Q: What does HLE17 give for CaHMgP (R$\bar{3}$m, rhombohedral) (+2% (0001) biaxial strain, out-of-plane dimension fixed)?
A: The directionally averaged hole effective mass (harmonic mean) is 0.676 mₑ.

Task: estimate the vdW-DF2 result for CsHS (P21/m) (on the lattice of CsHSe).
Answer: directionally averaged hole effective mass (harmonic mean) 1.262 mₑ

Q: What does DFT (r2SCAN) give for Al$_{5}$As$_{4}$InP$_{2}$ (P3m1, trigonal) (2 GPa)?
A: The directionally averaged hole effective mass (harmonic mean) is 0.317 mₑ.

Task: estimate the hybrid DFT (HSE06) result for the calcium tantalum oxide CaTa$_{2}$O$_{6}$ (C2/m, monoclinic) (remark: doubtful).
Answer: directionally averaged hole effective mass (harmonic mean) 1.375 mₑ

Q: What does DFT (r2SCAN) give for ordered RbTe$_{0.75}$Se$_{0.25}$ (Pm, monoclinic) (biaxially strained by +1.5% in the (001) plane)?
A: The directionally averaged hole effective mass (harmonic mean) is 0.697 mₑ, the energy relative to the unstrained structure is 1.294 meV/atom and the mean in-plane stress σ$_{∥}$ (positive = tensile) is 0.356 GPa.

Q: What does LDA (VWN) give for the gallium niobium oxide GaNbO$_{4}$ (Cmmm, orthorhombic)?
A: The directionally averaged hole effective mass (harmonic mean) is 1.769 mₑ.

Q: What does hybrid DFT (HSE06) give for GeO$_{6}$TaY (P312, trigonal) (biaxially strained by -3% in the (0001) plane) (remark: doubtful)?
A: The directionally averaged hole effective mass (harmonic mean) is 1.872 mₑ.

Task: estimate the SCAN result for O$_{6}$Si$_{2}$Ti (C222, orthorhombic).
Answer: directionally averaged hole effective mass (harmonic mean) 2.099 mₑ

Q: What does DFT-PBEsol give for anti-Ruddlesden–Popper Ca4As2O (I4/mmm) (+0.75% biaxial strain in the (100) plane)?
A: The directionally averaged hole effective mass (harmonic mean) is 0.346 mₑ, the energy relative to the unstrained structure is 1.010 meV/atom and the mean in-plane stress σ$_{∥}$ (positive = tensile) is 1.060 GPa.

Task: estimate the DFT (r2SCAN) result for Al$_{2}$O$_{6}$Te (P$\bar{3}$1m, trigonal) (biaxially strained by +3% in the (11$\bar{2}$0) plane) (remark: doubtful).
Answer: directionally averaged hole effective mass (harmonic mean) 0.938 mₑ

Q: What does GAM give for GeAt2 (P63mc)?
A: The directionally averaged hole effective mass (harmonic mean) is 1.157 mₑ.

Task: estimate the DFT-PBEsol result for Zn5CdGeO8 (Immm) (on the lattice of Zn5CdSnO8) (remark: doubtful).
Answer: directionally averaged hole effective mass (harmonic mean) 0.799 mₑ

Q: What does MGGAC give for OSr$_{2}$Te (P4/nmm, tetragonal) (8 GPa)?
A: The directionally averaged hole effective mass (harmonic mean) is 0.731 mₑ and the median optical transition energy is 7.074 eV.

Q: What does r²SCAN+D3(BJ) give for AlSnTe3 (P-31m) (on the lattice of AlGeTe3)?
A: The directionally averaged hole effective mass (harmonic mean) is 0.461 mₑ.

Q: What does DFT-PBEsol give for ordered Zr$_{0.75}$Ti$_{0.25}$O$_{2}$ (I$\bar{4}$2m, tetragonal) (biaxially strained by -0.8% in the (001) plane)?
A: The directionally averaged hole effective mass (harmonic mean) is 1.539 mₑ, the energy relative to the unstrained structure is 2.432 meV/atom and the mean in-plane stress σ$_{∥}$ (positive = tensile) is -4.117 GPa.

Q: What does r²SCAN+D3(BJ) give for C17H10N5O8Se4 (P-1) (remark: doubtful)?
A: The directionally averaged hole effective mass (harmonic mean) is 2.493 mₑ.